## K3I2Br in P-3m1, (21-32) surface
r2SCAN results
γ_surf: 0.2 J m⁻²

## CdGa4Sb4Se in R3m, wavelength: 940, thickness: 600, diameter: 5, bias: 1.2, gap: HSE06, bands: hse06, hole mobility: 270
AMSET (on HSE06's bands) results
remark: with an input set by hand
μ_e in the photodiode: 7299.1 cm²/(V s)

## TiTa2Nb2 in C2/m
r2SCAN results
⟨ε_2^inter⟩ (λ = 800–2500 nm): 46.6
mean absorption cross section per unit volume of a small sphere in water at wavelengths from 700 to 1350 nm: 3.6 μm² per μm³
mean absorption cross section per unit volume of a small sphere in water at wavelengths from 400 to 700 nm: 16.2 μm² per μm³

## wurtzite GaN in P63mc
Boltzmann equation in the hybrid HSE06 results
off-diagonal fraction κ_OD/κ_L at room temperature from phonon Boltzmann transport at the HSE06 level: 0.03 %
ratio of maximum to minimum directional lattice thermal conductivity at room temperature from the Boltzmann transport equation with HSE06: 1.02
min. principal κ_L (300 K, BTE, HSE06): 231.88 W m-1 K-1
average phonon linewidth-to-frequency ratio at room temperature from the Boltzmann transport equation with HSE06: 0.18 %
directionally averaged HSE06 κ_L at room temperature: 235.3 W m-1 K-1
experiment: thermal conductivity 2.3 W/(cm K), or 230 W/(m K) (bulk)